Computed values

Compound, System, Functional, Remark, "Vertical transition level relative to the valence band maximum of In0.5Ga0.5As, q = -1 → 0 [eV]", "E_rel (q: -1 → 0, after the vertical transition) [eV]", Mass-weighted displacement ΔQ between charge states 0 and -1 [amu^½ Å]
a Ga dangling bond (backed by three As) near the interface of Al2O3 on In0.5Ga0.5As(110), "0.8 Å into the In0.5Ga0.5As from interface 2, the lower (110) face of In0.5Ga0.5As against Al2O3", HSE06 hybrid DFT, one site in one model; one charge is only metastable; this method failed its lab check on Si and SiC, 0.64, 0.60, 5.8